Q: What does MACE-MPA-0 (machine-learned potential) give for Mn<sub>3</sub>Cu<sub>5</sub> in P2/m?
A: The Debye characteristic temperature from elastic data is 353.1 K.

Q: What does HSE06 give for Cs<sub>2</sub>PbClI<sub>3</sub> in Immm?
A: The mass per unit volume is 4.173 g/cm³, the average nearest-neighbour interatomic distance is 3.290 angstrom, the unit-cell parameter a is 5.698 angstrom, the b lattice parameter is 6.301 angstrom, the unit-cell parameter c is 19.71 angstrom and the average nearest-neighbor distance at the 6-coordinate Pb site is 3.077 angstrom.